Compound  Space group  Case  experiment  Method  Remark  Surface energy per unit area [J/m2]
monoclinic Li2Sn2S3(110) surface  C2/m  -  -  r2SCAN+rVV10  -  0.34
Nb5Se2  I4/mmm  (001) surface  -  r2SCAN+D4  -  0.20
TiW2Re  Immm  (011) surface  -  r²SCAN  -  3.56
tetragonal TbBiO2Cl2(001) surface  P4mm  -  -  r2SCAN+rVV10  -  0.47
orthorhombic zinc orthoarsenite(121) surface  Pbam  -  -  r²SCAN  -  0.58
ZrOTe  P4/nmm  (001) surface  -  r2SCAN+rVV10  -  0.19
tetragonal LaCuSb2(101) surface  P4/nmm  -  -  r2SCAN+rVV10  -  0.94
tetragonal ThCu4Zn2(110) surface  I4/mmm  -  -  r²SCAN  -  1.42
zinc-blende gallium bismide(110) surface  F-43m  -  -  r2SCAN+rVV10  -  0.53
hexagonal ThAl3(20-21) surface  P6_3/mmc  -  -  GGA-PBEsol  -  1.37
arsenopyrite iron arsenide sulfide(001) surface  -  no spin  -  r²SCAN  -  1.21
hexagonal Zr3Ti2Ga3(11-22) surface  P6_3/mcm  -  -  r2SCAN+rVV10  -  2.10
trigonal SrGeTeO6(11-22) surface  P312  -  -  r2SCAN+rVV10  -  1.18
orthorhombic silver metagermanate(001) surface  P2_12_12_1  -  -  r²SCAN  -  0.75
tetragonal Nb5Ge3(213) surface  I4/mcm  -  -  r2SCAN+rVV10  -  2.31
La2ScSi2  P4/mbm  (201) surface  -  r2SCAN+rVV10  -  1.27
fcc elemental gallium(111) surface  -  -  Ga (Cmce): mean surface energy 0.77 J/m² (293 K)  r²SCAN  -  0.43
orthorhombic YRhO3(111) surface  Pnma  -  -  r2SCAN+rVV10  may be polar  2.27
HgV2O6  Pbcn  (010) surface  -  r2SCAN+rVV10  -  0.50
ThSi2-type yttrium disilicide(103) surface  I4_1/amd  -  -  r²SCAN  -  0.67
Ti2AuBe2  P4/mbm  (301) surface  -  r²SCAN  -  2.46
tetragonal K2HgSnTe4(301) surface  I-42m  -  -  r2SCAN+rVV10  -  0.39
orthorhombic Cu2CoTeO6(100) surface  I2_12_12_1  -  -  r2SCAN+U  -  1.39
Zr3CuS  Cmcm  (110) surface  -  r²SCAN  -  1.56